compound & functional & remark & high-frequency relative permittivity ε∞ of the film normal to the interface \\
\hline
Fe(110) [Im-3m] with a HfO2(110) [Pca21] overlayer & r2SCAN+rVV10 & this method missed its lab check & 4.78 \\